Calculated properties

At the r2SCAN level, Sc2MnPd (P4/mmm) shows a R at λ = 450 nm of 34 %, a R at λ = 550 nm of 42 %, a R at λ = 633 nm of 58 % and a R at λ = 650 nm of 59 %.
According to r2SCAN, In8Se (I4/mmm) has a R at λ = 450 nm of 77 %, a R at λ = 550 nm of 82 %, a R at λ = 633 nm of 81 % and a R at λ = 650 nm of 80 %.
According to r2SCAN, AgCa2IrN (P4/mmm) has a R at λ = 450 nm of 52 %, a R at λ = 550 nm of 51 %, a R at λ = 633 nm of 53 % and a R at λ = 650 nm of 53 %.
At the r2SCAN level, Ag3MgSr2Zn4 (P-4m2) shows a R at λ = 450 nm of 72 %, a R at λ = 550 nm of 79 %, a R at λ = 633 nm of 81 % and a R at λ = 650 nm of 81 %.
According to r2SCAN, MgPdRuSn (F-43m) has a R at λ = 450 nm of 37 %, a R at λ = 550 nm of 46 %, a R at λ = 633 nm of 53 % and a R at λ = 650 nm of 54 %.
At the r2SCAN level, Ge2HfSb2Ti (P4mm) shows a R at λ = 450 nm of 53 %, a R at λ = 550 nm of 53 %, a R at λ = 633 nm of 51 % and a R at λ = 650 nm of 49 %.
At the r2SCAN level, MnMoRhSi (F-43m) shows a R at λ = 450 nm of 52 %, a R at λ = 550 nm of 57 %, a R at λ = 633 nm of 56 % and a R at λ = 650 nm of 56 %.
At the r2SCAN level, Ag15Al4In (P4/mmm) shows a R at λ = 450 nm of 65 %, a R at λ = 550 nm of 80 %, a R at λ = 633 nm of 78 % and a R at λ = 650 nm of 77 %.
At the r2SCAN level, MoNi2Rh (Pmm2) shows a R at λ = 450 nm of 69 %, a R at λ = 550 nm of 66 %, a R at λ = 633 nm of 64 % and a R at λ = 650 nm of 64 %.
According to r2SCAN, EuPt4B (P6/mmm) has a R at λ = 450 nm of 51 %, a R at λ = 550 nm of 57 %, a R at λ = 633 nm of 56 % and a R at λ = 650 nm of 56 %.
At the r2SCAN level, MgRuGa (Pmmm) shows a R at λ = 450 nm of 34 %, a R at λ = 550 nm of 43 %, a R at λ = 633 nm of 50 % and a R at λ = 650 nm of 52 %.
At the r2SCAN level, Au5NiZn4 (P4/mmm) shows a R at λ = 450 nm of 57 %, a R at λ = 550 nm of 74 %, a R at λ = 633 nm of 77 % and a R at λ = 650 nm of 78 %.
According to r2SCAN, Ge3La2Si (Pmm2) has a R at λ = 450 nm of 51 %, a R at λ = 550 nm of 49 %, a R at λ = 633 nm of 53 % and a R at λ = 650 nm of 55 %.
At the r2SCAN level, khatyrkite (Al2Cu) shows a R at λ = 450 nm of 76 %, a R at λ = 550 nm of 73 %, a R at λ = 633 nm of 67 % and a R at λ = 650 nm of 66 %.
At the r2SCAN level, La2MgPd3Zn4 (P-4m2) shows a R at λ = 450 nm of 49 %, a R at λ = 550 nm of 59 %, a R at λ = 633 nm of 64 % and a R at λ = 650 nm of 66 %.
At the r2SCAN level, CoGa2Ni9 (P4/mmm) shows a R at λ = 450 nm of 64 %, a R at λ = 550 nm of 67 %, a R at λ = 633 nm of 68 % and a R at λ = 650 nm of 69 %.
According to r2SCAN, Al2BaIrMg (P4/mmm) has a R at λ = 450 nm of 46 %, a R at λ = 550 nm of 45 %, a R at λ = 633 nm of 41 % and a R at λ = 650 nm of 41 %.
According to r2SCAN, InSc2Zn16 (R3m) has a R at λ = 450 nm of 68 %, a R at λ = 550 nm of 61 %, a R at λ = 633 nm of 59 % and a R at λ = 650 nm of 59 %.
According to r2SCAN, Ni5ScZn7 (Imm2) has a R at λ = 450 nm of 55 %, a R at λ = 550 nm of 57 %, a R at λ = 633 nm of 62 % and a R at λ = 650 nm of 62 %.
According to r²SCAN+U, Sr4NiFe3O12 (Im-3m) has a R at λ = 450 nm of 43 %, a R at λ = 550 nm of 25 %, a R at λ = 633 nm of 20 % and a R at λ = 650 nm of 20 %.
According to r2SCAN, B4MgNb (Immm) has a R at λ = 450 nm of 44 %, a R at λ = 550 nm of 49 %, a R at λ = 633 nm of 50 % and a R at λ = 650 nm of 51 %.
According to r2SCAN, AlNY3 (Pm-3m) has a R at λ = 450 nm of 61 %, a R at λ = 550 nm of 55 %, a R at λ = 633 nm of 56 % and a R at λ = 650 nm of 57 %.
According to r2SCAN, AlMnNiRu (F-43m) has a R at λ = 450 nm of 48 %, a R at λ = 550 nm of 54 %, a R at λ = 633 nm of 60 % and a R at λ = 650 nm of 60 %.
According to r2SCAN, Al8CaSr3 (R3m) has a R at λ = 450 nm of 60 %, a R at λ = 550 nm of 54 %, a R at λ = 633 nm of 60 % and a R at λ = 650 nm of 61 %.
According to r2SCAN, Al2HfRh3 (P4/mmm) has a R at λ = 450 nm of 44 %, a R at λ = 550 nm of 55 %, a R at λ = 633 nm of 55 % and a R at λ = 650 nm of 55 %.
According to r2SCAN, Cu2Y3Zn (P4/mmm) has a R at λ = 450 nm of 36 %, a R at λ = 550 nm of 44 %, a R at λ = 633 nm of 44 % and a R at λ = 650 nm of 45 %.
According to r2SCAN, VFe2Ru (F-43m) has a R at λ = 450 nm of 56 %, a R at λ = 550 nm of 59 %, a R at λ = 633 nm of 55 % and a R at λ = 650 nm of 56 %.
At the r2SCAN level, LaRhZn2 (Pmmn) shows a R at λ = 450 nm of 51 %, a R at λ = 550 nm of 53 %, a R at λ = 633 nm of 55 % and a R at λ = 650 nm of 55 %.
According to r2SCAN, Pd6ScTl (P4/mmm) has a R at λ = 450 nm of 63 %, a R at λ = 550 nm of 57 %, a R at λ = 633 nm of 57 % and a R at λ = 650 nm of 58 %.
At the r2SCAN level, C2LaMnNi (I-4m2) shows a R at λ = 450 nm of 47 %, a R at λ = 550 nm of 51 %, a R at λ = 633 nm of 49 % and a R at λ = 650 nm of 50 %.
At the r2SCAN level, Pd3S2Sb2 (I213) shows a R at λ = 450 nm of 49 %, a R at λ = 550 nm of 51 %, a R at λ = 633 nm of 54 % and a R at λ = 650 nm of 55 %.
According to r2SCAN, Ga8In3 (Immm) has a R at λ = 450 nm of 78 %, a R at λ = 550 nm of 78 %, a R at λ = 633 nm of 76 % and a R at λ = 650 nm of 76 %.